Computed values

According to DFT-LDA, perovskite KTaO3 ((110) film at +2% biaxial strain, space group Cmm2, pseudocubic axes a ≤ b) (remark: not checked against measurements) has an average a-axis polar displacement of tantalum atoms of 0.000 angstrom, an average Ta polar off-centering along b of 0.000 angstrom and a mean polar displacement Δ_Ta along c of 0.093 angstrom.